compound  symmetry  functional  remark  result
K2Y4Cu4Se9  C2/m, no. 12  r2SCAN  -  elastic modulus c44 26.2 GPa; elastic modulus c55 26.6 GPa; elastic modulus c66 33.6 GPa; elastic modulus c15 4.7 GPa; elastic modulus c25 0.7 GPa; elastic modulus c35 -2.2 GPa
o-yttrium manganite  -  r²SCAN+U  -  elastic modulus c44 82.5 GPa; elastic modulus c55 80.0 GPa; elastic modulus c66 100 GPa
LaPt2In3  P6/mmm, no. 191  r2SCAN  -  elastic modulus c11 138 GPa; elastic modulus c12 67.3 GPa; elastic modulus c13 91.7 GPa; elastic modulus c33 199 GPa; elastic modulus c44 50.5 GPa
Mg2Pd5Pt4  P-1, no. 2  r2SCAN  -  elastic modulus c24 -17.9 GPa; elastic modulus c25 -9.9 GPa; elastic modulus c26 -0.4 GPa; elastic modulus c34 14.2 GPa; elastic modulus c35 15.2 GPa; elastic modulus c36 -10.7 GPa
SrBiVO5  P-1, no. 2  r2SCAN  -  elastic modulus c24 2.9 GPa; elastic modulus c25 13.2 GPa; elastic modulus c26 -3.4 GPa; elastic modulus c34 -6.0 GPa; elastic modulus c35 -16.2 GPa; elastic modulus c36 17.9 GPa
Sr3Pd4Zn2  C2/m  r2SCAN  -  elastic modulus c44 31.2 GPa; elastic modulus c55 20.3 GPa; elastic modulus c66 21.3 GPa; elastic modulus c15 -4.9 GPa; elastic modulus c25 4.2 GPa; elastic modulus c35 5.2 GPa
ordered YSb0.75As0.25  Cmmm, no. 65  r²SCAN+rVV10  -  elastic modulus c44 31.6 GPa; elastic modulus c55 73.2 GPa; elastic modulus c66 31.3 GPa
Sr5Ga3  I4/mcm, no. 140  r2SCAN  -  elastic modulus c11 35.4 GPa; elastic modulus c12 26.5 GPa; elastic modulus c13 16.3 GPa; elastic modulus c33 41.2 GPa; elastic modulus c44 17.1 GPa; elastic modulus c66 21.7 GPa
MgFeP2O7  P-1, no. 2  r²SCAN+U  -  elastic modulus c11 226 GPa; elastic modulus c12 61.5 GPa; elastic modulus c13 42.7 GPa; elastic modulus c22 129 GPa; elastic modulus c23 14.9 GPa; elastic modulus c33 126 GPa
CuAs2O6  C2/c, no. 15  r2SCAN  elastically unstable  elastic modulus c44 34.9 GPa; elastic modulus c55 43.3 GPa; elastic modulus c66 -17.8 GPa; elastic modulus c15 7.5 GPa; elastic modulus c25 -2.9 GPa; elastic modulus c35 -8.7 GPa
PdRhO4  P21/c  r2SCAN  -  elastic modulus c46 -57.0 GPa
ZrFeB4  Cmmm, no. 65  r2SCAN  -  elastic modulus c44 191 GPa; elastic modulus c55 172 GPa; elastic modulus c66 229 GPa
LaY4Sc  C2/m, no. 12  r2SCAN  -  elastic modulus c44 32.7 GPa; elastic modulus c55 20.4 GPa; elastic modulus c66 33.5 GPa; elastic modulus c15 11.0 GPa; elastic modulus c25 5.3 GPa; elastic modulus c35 -12.0 GPa
LaNi4P12  Im-3, no. 204  r2SCAN  -  elastic modulus c11 230 GPa; elastic modulus c12 74.1 GPa; elastic modulus c44 77.7 GPa
NH4NaLi2(SO4)2  C2, no. 5  r2SCAN  -  elastic modulus c46 -1.8 GPa
Mg8Pd2Si  C2/m, no. 12  r2SCAN  -  elastic modulus c44 43.6 GPa; elastic modulus c55 17.2 GPa; elastic modulus c66 30.0 GPa; elastic modulus c15 -8.5 GPa; elastic modulus c25 1.8 GPa; elastic modulus c35 1.2 GPa
LaZn9Al2  I41/amd, no. 141  r2SCAN  -  elastic modulus c11 150 GPa; elastic modulus c12 65.8 GPa; elastic modulus c13 53.9 GPa; elastic modulus c33 146 GPa; elastic modulus c44 44.9 GPa; elastic modulus c66 51.1 GPa
AuTeBr8  P-1, no. 2  r²SCAN+rVV10  -  elastic modulus c45 1.5 GPa; elastic modulus c46 -0.1 GPa; elastic modulus c56 1.1 GPa
C6H12CaO14P2  P-1, no. 2  r²SCAN+rVV10  -  elastic modulus c24 -5.0 GPa; elastic modulus c25 2.9 GPa; elastic modulus c26 2.3 GPa; elastic modulus c34 -2.7 GPa; elastic modulus c35 -9.6 GPa; elastic modulus c36 -1.9 GPa
Ti3CO  C2/c, no. 15  r2SCAN  -  elastic modulus c11 334 GPa; elastic modulus c12 127 GPa; elastic modulus c13 110 GPa; elastic modulus c22 332 GPa; elastic modulus c23 114 GPa; elastic modulus c33 319 GPa
CoSi  P21/c  r2SCAN  -  elastic modulus c44 145 GPa; elastic modulus c55 123 GPa; elastic modulus c66 162 GPa; elastic modulus c15 6.7 GPa; elastic modulus c25 1.6 GPa; elastic modulus c35 -24.6 GPa
RbLiN2H4S2O6  P-1, no. 2  r2SCAN  -  elastic modulus c45 -1.7 GPa; elastic modulus c46 1.2 GPa; elastic modulus c56 -0.4 GPa
C14H24Ag2F4O4S4  P-1, no. 2  r²SCAN+rVV10  -  elastic modulus c11 21.6 GPa; elastic modulus c12 10.1 GPa; elastic modulus c13 12.0 GPa; elastic modulus c22 28.8 GPa; elastic modulus c23 12.9 GPa; elastic modulus c33 32.0 GPa
ordered Hf0.5Ti0.5O2  P1, no. 1  r2SCAN  -  elastic modulus c45 -1.0 GPa; elastic modulus c46 -14.2 GPa; elastic modulus c56 -1.5 GPa
La2TeO5  P21/c, no. 14  r2SCAN  -  elastic modulus c11 146 GPa; elastic modulus c12 80.1 GPa; elastic modulus c13 68.4 GPa; elastic modulus c22 159 GPa; elastic modulus c23 68.1 GPa; elastic modulus c33 167 GPa
Ba8IrPt2Ag  P2/m, no. 10  r2SCAN  -  elastic modulus c44 10.3 GPa; elastic modulus c55 14.7 GPa; elastic modulus c66 9.5 GPa; elastic modulus c15 0.6 GPa; elastic modulus c25 0.9 GPa; elastic modulus c35 0.7 GPa
La5Mg4Ag  P4/mmm, no. 123  r2SCAN  -  elastic modulus c11 53.1 GPa; elastic modulus c12 31.5 GPa; elastic modulus c13 30.8 GPa; elastic modulus c33 46.1 GPa; elastic modulus c44 30.1 GPa; elastic modulus c66 36.2 GPa
I-gold(I) bromide  -  r²SCAN+rVV10  -  elastic modulus c11 27.0 GPa; elastic modulus c12 13.9 GPa; elastic modulus c13 18.6 GPa; elastic modulus c33 45.3 GPa; elastic modulus c44 0.3 GPa; elastic modulus c66 0.6 GPa
Sr8Sn2Si  C2/m, no. 12  r2SCAN  -  elastic modulus c11 30.4 GPa; elastic modulus c12 17.8 GPa; elastic modulus c13 14.8 GPa; elastic modulus c22 49.0 GPa; elastic modulus c23 16.5 GPa; elastic modulus c33 34.8 GPa
Y6WTe2  P-62m, no. 189  r²SCAN+rVV10  -  elastic modulus c11 103 GPa; elastic modulus c12 50.2 GPa; elastic modulus c13 38.5 GPa; elastic modulus c33 82.2 GPa; elastic modulus c44 49.5 GPa
Mg2PtGa2  C2/m, no. 12  r2SCAN  -  elastic modulus c46 5.5 GPa
Y2ZnNiO6  R-3  r²SCAN+U  -  elastic modulus c11 289 GPa; elastic modulus c12 153 GPa; elastic modulus c13 98.7 GPa; elastic modulus c33 263 GPa; elastic modulus c44 45.2 GPa; elastic modulus c14 -11.7 GPa